First-principles data

When an O atom (bonded to 1 In and 2 Ga; 2.97 Å from the defect) at an O vacancy holding two H (charge +2; as one H on metal and a hydroxyl; the missing O was bonded to 2 In, 1 Ga and 1 Zn; nearest metals Ga at 1.9 Å, Zn at 2.1 Å, In at 2.3 Å, In at 2.5 Å and Zn at 3.3 Å) in non-crystalline InGaZnO₄ formed by cooling at 3 kelvin per picosecond is calculated with HSE06 on r2SCAN geometries (remark: such values missed their lab check; a learned potential made the glass), the ¹⁷O quadrupole coupling constant (C_Q) is 4.85 MHz.
We ran r²SCAN on an O atom (bonded to 1 In and 2 Ga at 1.84 to 2.14 Å) (the higher in coupling of 2 such) in amorphous phase of In-Ga-Zn-O with 1:3:2 cation stoichiometry (defect-free quenched configuration #5) (remark: such values missed their lab check; a learned potential made the glass) and found that its ¹⁷O quadrupole coupling constant (C_Q) is 6.26 MHz and its EFG tensor asymmetry is 0.53.
We ran LAK on r2SCAN geometries on an O atom (bonded to 1 Ga and 2 Zn; 2.75 Å from the defect) at an O vacancy (charge 0; the missing O was bonded to 2 Ga and 1 Zn; nearest metals Ga at 1.5 Å, Ga at 1.6 Å, Zn at 2.0 Å, Zn at 2.7 Å and Zn at 3.6 Å) in a-GaZnO (Ga:Zn = 1:2) (remark: such values missed their lab check; a learned potential made the glass) and found that its ¹⁷O quadrupole coupling constant (C_Q) is 4.57 MHz.
We ran LAK on r2SCAN geometries on an O atom (bonded to 2 In and 2 Zn; 2.86 Å from the defect) at an O vacancy holding two H (charge +2; as one H on metal and a hydroxyl; the missing O was bonded to 1 In, 1 Ga and 2 Zn; nearest metals In at 1.8 Å, Zn at 2.0 Å, Zn at 2.2 Å, Ga at 2.4 Å and Zn at 3.6 Å) in amorphous In-Ga-Zn oxide (In:Ga:Zn = 2:1:1) (remark: such values missed their lab check; a learned potential made the glass) and found that its ¹⁷O quadrupole coupling constant (C_Q) is 2.45 MHz.
We ran HSE06 on r2SCAN geometries on an O atom (bonded to 2 In and 2 Zn; 3.41 Å from the defect) at interstitial H (charge -1; as H on metal; nearest metals Zn at 1.6 Å, Zn at 1.8 Å, Zn at 1.8 Å, Zn at 2.5 Å and Zn at 3.3 Å) in a-InZnO (In:Zn = 1:3) (remark: such values missed their lab check; a learned potential made the glass; usually not the lowest form at this charge) and found that its ¹⁷O quadrupole coupling constant (C_Q) is 1.38 MHz.
We ran r²SCAN on an O atom (bonded to 1 In, 1 Ga and 2 Zn at 1.84 to 2.37 Å) in amorphous In-Ga-Zn oxide (In:Ga:Zn = 1:1:4) (defect-free, quenched sample 2) (remark: such values missed their lab check; a learned potential made the glass) and found that its ¹⁷O quadrupole coupling constant (C_Q) is 3.12 MHz and its EFG tensor asymmetry is 0.37.
When an O atom (bonded to 4 Zn at 1.98 to 2.35 Å) in amorphous In-Ga-Zn oxide (In:Ga:Zn = 1:3:6) (defect-free, quenched sample 3) is calculated with r²SCAN (remark: such values missed their lab check; a learned potential made the glass; the sign means little, as η is near 1), the ¹⁷O quadrupole coupling constant (C_Q) is 2.51 MHz and the EFG tensor asymmetry is 0.95.
We ran LAK on r2SCAN geometries on an O atom (neighbours Ga at 1.86 Å (which has 4 O), Ga at 1.87 Å (5 O), Ga at 1.90 Å (4 O); 2.49 Å from the defect) at an O vacancy holding one H (charge +1; as H on metal; the missing O was bonded to 3 Ga; nearest metals Ga at 1.8 Å, Ga at 2.2 Å, Ga at 2.3 Å, Ga at 2.8 Å and Ga at 3.4 Å) in a-InGaO (In:Ga = 1:5) (remark: such values missed their lab check; a learned potential made the glass) and found that its ¹⁷O quadrupole coupling constant (C_Q) is 5.00 MHz and its EFG tensor asymmetry is 0.51.